DFT results

Task: estimate the r2SCAN meta-GGA result for BaIrB (Cmce).
Answer: lightness (L*) 72, CIELAB a* -1, b* coordinate in CIELAB colour space 0.00 and chroma in the CIE L*a*b* colour space 1